According to r2SCAN meta-GGA, Cd substituting for In in BaInO3 (space group Pm-3m) (1 in 7) has a cell length a of 4.214 Å, a mean distance between the dopant and its 6 nearest neighbours of 2.093 Å and a volumetric strain based on volume per atom of -0.308 %.

According to HSE06 hybrid DFT, the (001) surface of orthorhombic TlO4Cl (11.2 Å thick) has a calculated electronic band gap of 6.3 eV.

According to r2SCAN meta-GGA, Y2FeC2 (space group C2/m) has a volume of 16 Å3/atom.

According to r2SCAN meta-GGA, a Cd_Pb× center in Pb2CdSe2Te (space group P-3m1, No. 164) (24-atom host supercell, chemical potentials taken from the elemental phases) has a formation enthalpy of 0.2 eV.

At the DFT-LDA level, the (11-20) surface of Pd3Ge4 (space group R-3m, No. 166) (9.8 Å thick) shows a DOS near E_F (about ±0.2 eV) of 0.368 states/eV per atom.

At the MACE-MPA-0 (machine-learned potential) level, a V_Mg× center (14-fold site) in Mg3Pd4Al (space group I4/mmm, No. 139) (32-atom host supercell, chemical potentials taken from the elemental phases) shows a formation enthalpy of 2.1 eV.

According to r2SCAN-L, Cs2Mg2Zn6As3P3 (space group C2) has a directionally averaged hole effective mass (harmonic mean) of 0.415 m_e.

According to r2SCAN+SOC, the (0001) surface of AgCu2 (space group P3_112, No. 151) (13.0 Å thick) (remark: doubtful) has a work function Φ of 4.6 eV.

According to r2SCAN+SOC, the (110) surface of HgTl (space group Pm-3m) (10.6 Å film) has a work function Φ of 3.9 eV.

According to r2SCAN meta-GGA, a Ni_Ag× center in NiAgAl2 (space group P4/mmm, No. 123) (supercell of 32 atoms) has a mean radial shift ⟨Δr⟩ of the defect's first neighbours (negative if inward) of -0.067 Å and a largest displacement magnitude among host-lattice atoms of 0.080 Å.

According to HSE06 hybrid DFT, a Br_Se center in RbLaSe2 (space group R-3m, No. 166) (dopant: Br, 12.5%) has a calculated largest energy gap near the Fermi level of 2.819 eV and a calculated electronic gap between occupied and empty levels of 0.000 eV.

According to r2SCAN+D3(BJ), a Sb_S center in 1T-titanium disulfide (1 out of 18) has a substitution energy of 2.5 eV.

According to rVV10, a thin film exposing the (311) face of lithium oxide (film thickness ~14 Å) has an electron affinity χ of 1.9 eV.

At the MACE-MPA-0 (machine-learned potential) level, YTiVIr2 (space group F222, No. 22) (remark: doubtful: it relaxed to a cell whose proportions differ from the given one's by over 8%) shows a G_H of 37.39 GPa, a modulus of elasticity (Hill average) of 102.2 GPa, a C11 of 165.5 GPa, a C12 of 106.2 GPa, a C13 of 107.1 GPa and a C33 of 185.9 GPa.

According to SOGGA, the (100) surface of VRh2Ga (space group I4/mmm, No. 139) (7.8 Å thick) has a DOS near E_F (about ±0.2 eV) of 1.045 states/eV per atom, a degree of spin polarisation around E_F of 30.08 % and a maximum local spin moment of 1.569 μB.

At the OFR2 level, a Ga_B center (6-fold site) in Nb7Ru6B8 (space group P6/m, No. 175) (1 out of 16) (remark: doubtful: it includes the strain energy of another functional's geometry) shows a substitution energy of 1.5 eV.

According to GGA-PBEsol, the (100) surface of Ba4SbBiO (space group I4mm, No. 107) (10.4 Å thick) has a valence band maximum below the vacuum level of 2.3 eV.

According to GGA-PBEsol, the (100) surface of Cd4ZnS4Se (space group Imm2) (8.1 Å film) has a surface energy per unit area of 0.4 J m⁻².

At the GGA-PBEsol level, Ta3W2Mo3 (space group Immm, No. 71) (remark: without LO-TO splitting) shows a highest optical phonon frequency at Γ of 250 cm-1.

At the r2SCAN meta-GGA level, a Bi_Zr center in scheelite-type zirconium germanate (dopant: Bi, 12.5%) shows a cell length a of 4.888 Å, a c-axis lattice parameter of 10.69 Å, a mean distance between the dopant and its 8 nearest neighbours of 2.314 Å and a volumetric strain based on volume per atom of 1.537 %.

According to GGA-PBEsol, a neutral Al-on-Mg antisite (14-fold site) in Mg3Sc4Al (space group P4/mmm) (32-atom cell, from the pure elements) has a formation enthalpy of -1.0 eV.

According to GGA-PBEsol, the (110) surface of Ti2MoFe (space group P4/mmm) (8.5 Å film) has a surface energy per unit area of 2.6 J m⁻².

According to HSE06 hybrid DFT, a Mn_Ti center (site 1 of 4) in Ti5Mo3 (space group Pmm2, No. 25) (1 out of 20) has a DOS near E_F (about ±0.4 eV) of 0.926 states/eV per atom.

At the r2SCAN+rVV10 level, a Cs_K center in K2HfH6 (space group P-62m, No. 189) (1 out of 12) (remark: doubtful: it includes the strain energy of another functional's geometry) shows a substitution energy of 0.5 eV.

According to DFT-LDA, MgZr3Co2 (space group P4/mmm, No. 123) has a net spin moment of 0.0 Bohr magnetons per atom.

At the HSE06 hybrid DFT level, the (100) surface of W2Al5 (space group P4/mbm, No. 127) (4.6 Å thick) shows a DOS near E_F (about ±0.2 eV) of 0.434 states/eV per atom.

At the r2SCAN meta-GGA level, a neutral K vacancy in KC2N2I (space group C2/m) (24-atom cell) shows a calculated largest energy gap near the Fermi level of 5.243 eV and a calculated electronic gap between occupied and empty levels of 0.000 eV.

At the EAM (force field) level, Fe3CoPt4 (space group P4/mmm, No. 123) shows a lowest ω_opt(Γ) (< 0 if imaginary) of 50.28 cm-1.

At the HSE06 hybrid DFT level, the (11-20) surface of Y2ScAlO6 (space group R-3, No. 148) (10.9 Å thick) shows a calculated min. direct gap of 5.291 eV.

At the GGA-PBEsol level, the (010) surface of Y2PdGe (space group Amm2, No. 38) (7.7 Å thick) shows a work function Φ of 3.4 eV.

At the HSE06 hybrid DFT level, the (110) surface of CaZr4Zn5 (space group P4/mmm, No. 123) (7.1 Å thick) shows a work function Φ of 3.9 eV.

According to HSE06 hybrid DFT, LaAgSeTe (space group R-3m, No. 166) has a calculated electronic band gap of 2.2 eV.